zinc-blende GaP (F-43m), O on P's site next to S on P's site, charge +1, spin 1/2, about Cs symmetry, nucleus: P with 4 Ga at 2.36 to 2.37 Å, 9.81 Å from the atom with the most spin | HSE06 (remark: this charge is never the stable one; the isotropic part lacks core polarization) | isotropic ³¹P hyperfine coupling a: 6.44 MHz | axial ³¹P hyperfine coupling b (A∥ = a + 2b): 1.15 MHz